First-principles data

Within PBE, InAlSb2 (space group R3m) (+2.25% shear strain between [1-100] and [0001]) is found to have a wavenumber of the lowest-lying optical phonon at the Brillouin zone centre (negative if imaginary) of 40.36 1/cm. AlSi2TaO8 (space group I-4m2) was studied in LAK, where its hole effective mass m$_h$* harmonically averaged over directions equals 1.916 m_e. Measurements on Al3Co (phase not stated) find a formation enthalpy of -36.4 kcal/mol (298 K). Al$_3$Co (space group Pm-3m, #221) was studied in PET-OMat-S (machine-learned potential), where its heat of formation equals -0.22 eV per atom. Within SevenNet-l3i5 (machine-learned potential), CsLaO$_6$Zr$_2$ (space group Amm2, #38) ([010] axis strained uniaxially by -3%) is found to have a V/N of 15.0 Å³ per atom. Within PBEsol, Ga$_2$S$_2$Te (space group I4$_1$md, #109) ((001)-plane biaxial strain: +3.6%, cell clamped out of plane) (remark: without LO-TO splitting) is found to have an ω$_{max}$(Γ) of 360 1/cm. Within PBEsol, In$_3$Sn (space group Cm, #8) is found to have a bulk modulus of 39 GPa. Sb$_4$SeTe$_5$ (space group Cm, #8) was studied in PBE+D3(BJ), where its lattice parameter along the a axis equals 15.02 Å, its b-axis length equals 4.207 Å, its cell parameter along the c axis equals 9.564 Å, its mass density equals 6.644 g/cm^3, its mean nearest-neighbour distance equals 2.852 Å and its ∠(a, c) of the conventional cell equals 95.06 deg. C$_2$Cr$_2$TiW (space group P4mm, #99) ([110] axis strained uniaxially by +1.5%) was studied in PET-MAD-S 1.6 (machine-learned potential), where its V/N equals 10.9 Å³ per atom. CGe$_3$ (space group P-4m2, #115) was studied in GFN1-xTB (tight binding), where its wavenumber of the lowest-lying optical phonon at the Brillouin zone centre (negative if imaginary) equals 46.53 1/cm. A 2D sheet of FeH$_2$O$_2$ (+1% equibiaxial in-plane strain) was studied in PBEsol (remark: without LO-TO splitting), where its ω$_{max}$(Γ) equals 3671 1/cm. AsIn$_6$P$_4$Sb (space group Cm, #8) was studied in r2SCAN, where its V/N equals 27.6 Å³ per atom. Within PBE, MoN$_6$Nb$_2$Ta$_2$V (space group P-6, #174) is found to have a V/N of 11.2 Å³ per atom. Within rev-vdW-DF2, MnSnCl6 (space group R3) (+3% biaxial strain in the (0001) plane, other dimensions held) is found to have a max. atomic spin moment m$_s$ of 4.411 Bohr magnetons, a ΔE vs. the undeformed cell of 6.589 meV per atom and an average of the two in-plane principal stresses (tension taken as positive) of 1.571 GPa. AlGa$_3$InP$_5$ (space group R3m, #160) was studied in PBEsol (remark: doubtful), where its effective mass of electrons equals 0.12 m_e. Be$_3$La$_2$Sb$_4$ (space group P-6m2, #187) was studied in PET-MAD-S 1.6 (machine-learned potential), where its heat of formation equals -0.42 eV per atom. Within WC, Mo$_2$Si$_4$VZr (space group Pmm2, #25) is found to have a mean density of states in a window of roughly ±0.2 eV centred on E$_F$ of 0.593 states/eV per atom. MgO$_2$Zn (space group Cmmm, #65) (+1.6% isotropic strain within the (001) plane) was studied in r2SCAN, where its ΔE vs. the undeformed cell equals 2.823 meV per atom and its average of the two in-plane principal stresses (tension taken as positive) equals 2.332 GPa. Within PBEsol, Se$_4$Sn$_5$Te (space group C2/m, #12) is found to have a mean distance d$_{avg}$ of the 6 nearest atoms from the Sn site of 3.006 Å. Within LDA, CdZnSeTe (space group Pmm2) (-1% biaxial strain in the (001) plane) is found to have a ΔE vs. the undeformed cell of 1.115 meV per atom and an average of the two in-plane principal stresses (tension taken as positive) of -0.622 GPa. NbW$_7$ (space group P-4m2, #115) was studied in PBEsol, where its heat of formation equals 0.08 eV per atom. AlAs$_2$Ga$_3$P$_2$ (space group Pm, #6) (+1.6% isotropic strain within the (001) plane) was studied in HSE06@PBE, where its calculated E$_g$ equals 1.67 eV. GaInS$_6$Sc$_2$ (space group R3, #146) was studied in SevenNet-l3i5 (machine-learned potential), where its bulk modulus equals 71 GPa. GeSSnTe (space group R3m, #160) was studied in PBEsol, where its lattice parameter along the a axis equals 4.112 Å, its cell parameter along the c axis equals 20.53 Å, its mass density equals 5.815 g/cm^3, its mean nearest-neighbour distance equals 2.787 Å, its distance from tin to the closest atom in its first coordination shell equals 2.742 Å and its longest Sn bond length in the first coordination shell equals 2.742 Å. NaNiO$_6$Ti$_2$ (space group C222, #21) was studied in PBE+U, where its max. atomic spin moment m$_s$ equals 2.130 Bohr magnetons.